{"compound": "LaYP2", "space_group": "R-3m", "system": "Se substituting for P, 12.5% Se", "method": "DFT-r2SCAN", "density of states within about 0.4 eV of the Fermi level [states/eV per atom]": 0.156}
{"compound": "Pu2AsP", "space_group": "#123", "method": "PBEsol+SOC", "density of states within about 0.4 eV of the Fermi level [states/eV per atom]": 2.505, "largest spin moment on one atom [μB]": 4.431, "largest orbital moment on one atom, in size [μB]": 2.937, "energy of mixing from PuAs and PuP in the Fm-3m structure [meV/atom]": 18.11}